Simulation summary

elementary step RuCl₂(CO)₃* → RuCl₂(CO)₂* + CO* on Ru/Si-terminated RuSi(110) in the CsCl structure, precovered with 14.4 Si nm⁻², 0.97 nm² cell by r2SCAN+rVV10//rev-vdW-DF2 (remark: the same calculation in rev-vdW-DF2 missed its lab check on clean surfaces' barriers; the surface itself rearranges; the barrier may be too high, as the path starts above the reactants' lowest state; only an estimate, as no saddle converged) => Ea from the adsorbed reactant 0.76 eV
cubic CaF₂, La replacing Ca, net spin 1 μB at charge 0 and 0 μB at charge -1, in a metastable form at charge -1 by HISS + one-dimensional multiphonon theory with HSE06 coupling (remark: a lower electronic state was found; such values missed their lab check badly, and real capture can be far faster) => direct multiphonon electron capture cross-section at 300 K, charge state 0 1.3e-18 cm²
1 ML H(fcc)/Ru(0001), Si atom (in a molecule with no bond to the surface; bonded to N and 3 C) of intact adsorbed trimethyl(pyrrolidino)silane, coverage 0.99 per nm² by r2SCAN on r2SCAN+rVV10 geometries (remark: the hole is probably overscreened in this small cell) => Bader charge on Si in the core-hole state, including the charge of the hole 2.17 e, adsorbate Bader electron gain in the core-hole state (overstates charge transfer) 0.23
OH-terminated m-HfO₂(001) (7.6 bridging OH nm⁻²), F atom (in C4HF6; bonded to C; F-C 1.30 Å; one of 2 alike) of reacted hexafluorobutadiene (turned into C4HF6 (with H from the slab, on Hf and O)), coverage 0.95 per nm² by r2SCAN+rVV10 (remark: other products may be lower) => perpendicular height above the outermost heavy atom of the adsorbate-free substrate 4.8 angstrom
gaseous Si(NH2)(OMe)2, name: amidodimethoxosilicon by G0W0@ωB97X-D3(BJ)//ωB97X-D3(BJ) (remark: not checked against measurements) => binding energy of occupied level 1 counted down from the HOMO, degenerate levels counted once 7.9 eV, binding energy of occupied level 2 counted down from the HOMO, degenerate levels counted once 10.3 eV, binding energy of occupied level 3 counted down from the HOMO, degenerate levels counted once 10.8 eV, binding energy of occupied level 4 counted down from the HOMO, degenerate levels counted once 11.0 eV, binding energy of occupied level 5 counted down from the HOMO, degenerate levels counted once 11.3 eV, binding energy of occupied level 6 counted down from the HOMO, degenerate levels counted once 11.8 eV
P(CH₃)₃ on the θ-CuAl₂(101) surface terminated by Al and Cu by RPBE//rev-vdW-DF2 (remark: the same calculation in rev-vdW-DF2 missed its lab check on binding energies) => free energy of adsorption with harmonic vibrational contributions at 200 °C and 10 Pa 0.79 eV, free energy of adsorption with harmonic vibrational contributions at 300 °C and 10 Pa 1.03 eV, free energy of adsorption with harmonic vibrational contributions at 400 °C and 10 Pa 1.27 eV
Si(100)-(2×1):Br with Br–Si–Si–Br dimers, surface Br atom (bonded to Al of the adsorbate; 2.7 Å above the adsorbate-free surface's top heavy atom) beside reacted AlMe3 (split into C2H6AlBr (with Br from the slab, with no bond to the surface) and CH3 (on Si)), coverage 0.85 per nm² by PBEsol ΔSCF on r2SCAN+rVV10 geometries (remark: its lab check passed, but had no case like this; other products may be lower) => BE(Br 3d5/2) relative to E_vac of the surface prior to adsorption (single-line experimental calibration) 74.34 eV
oxygen vacancy (V_O) in amorphous gallium tin zinc oxide with Ga:Sn:Zn = 1:2:4, 12 sampled sites that can trap electrons, Fermi level at the conduction band minimum by HISS (remark: a learned potential made the glass; not checked against measurements) => percentage of sites whose stable charge state is 0 75 %, percentage of sites whose stable charge state is +2 25 %
bare (111)-oriented rhodium surface, ordered monolayer of the phosphonic acid C12H24F3O3P (R-PO(OH)2 → RPO3H* + ½ H2, R = 12,12,12-trifluorododecyl), 4.02 molecules per nm², 1 per cell by rev-vdW-DF2 (remark: this kind of calculation missed its lab check) => film thickness from the topmost atom of the uncoated substrate to the topmost atom of the monolayer, ignoring hydrogen 15.2 angstrom
bixbyite In₂O₃ (space group Ia-3, No. 206), complex of Zr replacing In and Zn replacing In, charge +1, spin 1/2, on the In site with 6 O at a mean 2.19 Å and the In site with 6 O at a mean 2.19 Å, about C1 symmetry, nucleus: Zn with 5 O at 2.05 to 2.18 Å, part of the defect, 2.67 Å from the atom with the most spin by DD-PBE0 on HSE06 geometries (remark: the isotropic part lacks core polarization) => ⁶⁷Zn Fermi contact parameter a -16.5 MHz, ⁶⁷Zn anisotropic hyperfine constant b (A∥ = a + 2b) 1.10 MHz
α-Al₂O₃, Pt replacing Al, charge -2, spin 1/2, about C1 symmetry, nucleus: Pt with 3 O at 2.01 to 2.12 Å, part of the defect and with the most spin by PBEsol on HSE06 geometries (remark: this charge is never the stable one) => integrated spin magnetization in the atom's Voronoi volume 0.654 electrons
amorphous In-Ga-Zn oxide (In:Ga:Zn = 3:1:1), O atom (bonded to 3 In; to 3 In and 1 Ga without the defect; 1.97 Å from the defect) at an O vacancy (charge +2; the missing O was bonded to 2 In and 1 Ga; nearest metals Ga at 2.1 Å, In at 2.2 Å, In at 2.3 Å, In at 3.2 Å and Zn at 3.3 Å) by DFT (r2SCAN) (remark: such values missed their lab check; a learned potential made the glass; includes a lasting rearrangement of the glass) => ¹⁷O NMR quadrupolar coupling parameter C_Q 4.85 MHz, asymmetry ηQ of the quadrupole coupling tensor 0.14
MoOCl₂–O bond-breaking step MoO₂Cl₂* → MoOCl₂* + O* on Si-terminated Mo₃Si(110) with 3.7 N(CH₃)₂ nm⁻² preadsorbed, 1.35 nm² cell by harmonic transition-state theory on RPBE//rev-vdW-DF2 (remark: the layer rearranges into a higher form than its reference, and a lower one may exist; the search may have missed a lower arrangement of the layer; may be too fast, as any rise to the separated fragments isn't counted) => log10(sr) at 300 °C, with sr the reactive sticking coefficient without blocking by the layer -15.0
Ag (space group Fm-3m, No. 225), substitutional La by optB86b-vdW on r2SCAN geometries (remark: not checked against measurements) => E_sol(La) vs. bulk La -0.17 eV
initially bare Cu(110), then modified (added S: 16.7 per nm²), recoil ejection of S from the surface, kick along the outward normal to the S atom, which has 4 S-Cu bonds to the surface and is outermost, 0.72 nm² cell at 0 K by PBEsol on r2SCAN geometries (remark: the same calculation in r2SCAN missed its lab check on differences between elements' cohesive energies) => energy required to fully detach neutral S without re-optimisation of any atomic positions 5.55 eV
near-interface H interstitial in SiO₂/Si(111), 9.0 Å into the Si from interface 2, bonded to 2 Si at charge +1, bonded to 1 Si at charge -1 by HISS (remark: one site in one model; the same calculation in HSE06 missed its lab check) => spacing of the (q/q−1) and (q+1/q) charge transition levels, U_eff = ε(q/q−1) − ε(q+1/q), at q = 0 -0.23 eV
gas-phase abstraction Rh(EtCp)(chd) + Br → Rh(cyclo[C(CHCH3)CHCHCHCH])(chd) + HBr, chd: 1,3-cyclohexadiene by transition-state theory with Eckart tunneling on PW6B95-D3(BJ)//ωB97X-D3(BJ) (remark: not checked against measurements; overstated, as the saddle lies below the reactants) => log10 k at 100 °C (high-pressure limit, k in cm³ molecule⁻¹ s⁻¹) -9.6, log10 k at 200 °C (high-pressure limit, k in cm³ molecule⁻¹ s⁻¹) -9.6, log10 k at 300 °C (high-pressure limit, k in cm³ molecule⁻¹ s⁻¹) -9.8, log10 k at 400 °C (high-pressure limit, k in cm³ molecule⁻¹ s⁻¹) -10.0
gaseous Ti(tBu)(OMe)3, name: (tert-butyl)trimethoxotitanium by G0W0@ωB97X-D3(BJ)//ωB97X-D3(BJ) (remark: not checked against measurements) => binding energy of occupied level 1 counted down from the HOMO, degenerate levels counted once 8.1 eV, binding energy of occupied level 2 counted down from the HOMO, degenerate levels counted once 10.3 eV, binding energy of occupied level 3 counted down from the HOMO, degenerate levels counted once 10.6 eV, binding energy of occupied level 4 counted down from the HOMO, degenerate levels counted once 11.0 eV, binding energy of occupied level 5 counted down from the HOMO, degenerate levels counted once 11.4 eV, binding energy of occupied level 6 counted down from the HOMO, degenerate levels counted once 12.8 eV
m-ZrO₂, Ru replacing Zr, charge +2, spin 1, about C1 symmetry, nucleus: Zr with 7 O at 2.04 to 2.27 Å, 3.45 Å from the atom with the most spin by hybrid DFT (HSE06) (remark: hardly checked against measurements for such a metal; the ground state is unsure; the isotropic part is numerically unsure by about 3 MHz; the isotropic part lacks core polarization) => smallest-magnitude principal value of the ⁹¹Zr hyperfine tensor -3.81 MHz, ⁹¹Zr principal hyperfine coupling constant of intermediate magnitude -4.15 MHz, ⁹¹Zr hyperfine interaction tensor eigenvalue of greatest magnitude -7.16 MHz
4H-SiC, Mo replacing Si, 4H polytype, charge 0, spin 1, on the quasi-cubic site of Si, about C3v symmetry, nucleus: C with 3 Si at 1.87 Å and 1 Mo at 2.07 Å, 2.07 Å from the atom with the most spin by r2SCAN on HSE06 geometries => integrated spin magnetization in the atom's Voronoi volume 0.042 electrons
amorphous Ga-Zn oxide (Ga:Zn = 5:1), O atom (bonded to 3 Ga; 3.47 Å from the defect) at interstitial H (charge -1; as a hydroxyl; nearest metals Ga at 2.4 Å, Ga at 2.5 Å, Ga at 2.6 Å, Ga at 2.6 Å and Ga at 2.9 Å) by DFT (r2SCAN) (remark: such values missed their lab check; a learned potential made the glass; metals trap two of the electrons; includes a lasting rearrangement of the glass) => ¹⁷O NMR quadrupolar coupling parameter C_Q 5.72 MHz, asymmetry ηQ of the quadrupole coupling tensor 0.29
zinc-blende BN, complex of S replacing N and C replacing N, charge 0, Cs symmetry by RPBE at r2SCAN's lattice => average distance between the defect C atom and 4 neighboring B atoms 1.552 angstrom
aluminum and vanadium co-doped o-HfO₂ (Pbcn), dopant contents 9.38% Al and 9.38% V of cation sites, stress-free, one quasi-random Hf26Al3V3O64 cell by DFT (LDA) (remark: not checked against measurements) => computed band-gap energy (counting any defect levels) 2.0 eV
a-In-Zn-O (cation ratio In:Zn = 1:1), O atom (bonded to 1 In and 2 Zn; 2.68 Å from the defect) at an O vacancy (charge +2; the missing O was bonded to 4 In; nearest metals In at 1.7 Å, In at 2.5 Å, In at 2.7 Å, In at 2.7 Å and Zn at 3.5 Å) by DFT (r2SCAN) (remark: such values missed their lab check; a learned potential made the glass; the structure isn't a minimum in HSE06) => ¹⁷O NMR quadrupolar coupling parameter C_Q 1.83 MHz, asymmetry ηQ of the quadrupole coupling tensor 0.34